## La5NiGa2 [Pbam], (110) surface, ending in half a plane of Ni over La
r2SCAN results
vacuum work function: 2.75 eV

## Zr3NiIr2GaAl2 [Amm2], (131) surface, ending in 2 Ir over 2 Zr
r2SCAN results
vacuum work function: 4.25 eV

## (10-11)-oriented AgSn3Zr5 surface [P6_3/mcm, No. 193], top layer Ag, then Zr
r2SCAN results
vacuum work function: 3.75 eV

## (001)-oriented B2Fe5 surface [Cmmm, No. 65], top layer a half-occupied layer of Fe, then Fe2B2
r2SCAN results
vacuum work function: 3.83 eV

## (101)-oriented GeRh2Sc surface [I4/mmm, No. 139], top layer a half-occupied layer of Ge, then Rh
r2SCAN results
vacuum work function: 4.56 eV

## (10-11)-oriented Cr3GaTe8Zn2 surface [R-3m, No. 166], top layer Zn, then 3 Te
r2SCAN+rVV10 results
vacuum work function: 5.65 eV

## (100)-oriented AuCaPt4 surface [F-43m, No. 216], top layer 2 Pt, then Ca
r2SCAN results
vacuum work function: 4.84 eV

## (100)-oriented V5W3 surface [Cmmm, No. 65], top layer 4 V, then VW3
r2SCAN results
vacuum work function: 4.66 eV

## (0001)-oriented COZr6 surface [R32, No. 155], top layer a half-occupied layer of O, then 3 Zr
r2SCAN results
vacuum work function: 4.14 eV

## Tb6FeSb2 [P-62m], (0001) surface, ending in Tb3Sb2 over Tb3Fe
r2SCAN+rVV10 results
vacuum work function: 3.27 eV

## Y2Mo2C3 [C2/m], (100) surface, ending in C over Y
r2SCAN results
vacuum work function: 4.94 eV

## (100)-oriented NiSc surface [Pm-3m, No. 221], top layer Ni, then Sc
r2SCAN results
vacuum work function: 4.42 eV

## (20-1)-oriented Ba2GaSn3 surface [Cm, No. 8], top layer Ga, then Ba
r2SCAN results
vacuum work function: 3.32 eV

## (211)-oriented In4Ir4Sr3 surface [I-43m, No. 217], top layer In, then SrIrIn
r2SCAN results
vacuum work function: 3.54 eV

## (001)-oriented La4Ni3O10 surface [I4/mmm, No. 139], top layer LaO, then NiO2, LaO, NiO2, La and O
r2SCAN results
vacuum work function: 3.08 eV

## (100)-oriented CrNiP surface [Pnma, No. 62], top layer Cr, then Ni
r2SCAN results
vacuum work function: 3.97 eV

## (10-10)-oriented ZrNiAl-type LaPtSn surface, top layer La, then Pt
r2SCAN results
vacuum work function: 2.73 eV

## (101)-oriented CaGaRh2Y surface [Imm2, No. 44], top layer a half-occupied layer of Ga, then Y
r2SCAN results
vacuum work function: 3.27 eV

## B2 ScCd [Pm-3m], (111) surface, ending in half a plane of Cd over Sc
r2SCAN results
vacuum work function: 3.43 eV

## (001)-oriented IrO12Sr4Ti3 surface [P4/m, No. 83], top layer Sr2O2, then TiIrO4
r2SCAN results
vacuum work function: 2.54 eV

## BiMnO3 [Pnma], (010) surface, ending in BiO over O
r2SCAN results
vacuum work function: 2.87 eV

## (101)-oriented LaPtSr2 surface [P4/nmm, No. 129], top layer SrLa, then Pt
r2SCAN results
vacuum work function: 2.68 eV

## Cu2HgGeTeSe3 [Cm], (11-1) surface, ending in Hg over Se
r2SCAN+rVV10 results
vacuum work function: 5.34 eV

## (131)-oriented C2OZr3 surface [C2/m, No. 12], top layer C2OZr3, then C2OZr3
r2SCAN results
vacuum work function: 2.57 eV